crystal	symmetry	functional	result
hexagonal BiC2GeTi4	P-6m2	r2SCAN meta-GGA	L* value 76; a* coordinate in CIELAB color space 1; b* coordinate in CIELAB colour space 6; chroma in the CIE L*a*b* colour space 6
monoclinic Cu3FeO16P4	Pm	r2SCAN+U	n(Cu 3d) per atom summed over filled states 9.1; normalized first moment of the occupied Cu 3d projected density of states about EF -3.85 eV; n(Fe 3d) per atom summed over filled states 5.6; normalized first moment of the occupied Fe 3d projected density of states about EF -5.97 eV; n(P 3p) per atom summed over filled states 1.0; normalized first moment of the occupied P 3p projected density of states about EF -5.23 eV
hexagonal C2InTi4Zn	P-6m2	r2SCAN meta-GGA	n(Ti 3d) per atom summed over filled states 2.8; normalized first moment of the occupied Ti 3d projected density of states about EF -2.11 eV; n(Zn 3d) per atom summed over filled states 10; normalized first moment of the occupied Zn 3d projected density of states about EF -6.76 eV; n(In 5s) per atom summed over filled states 1.2; normalized first moment of the occupied In 5s projected density of states about EF -5.48 eV
orthorhombic BrCaCl3Rb2	Immm	r2SCAN+rVV10	hole effective mass along the b axis 2.8 m_0; m*h,∥c 7.3 m_0; hole mass along the a-axis 37 m_0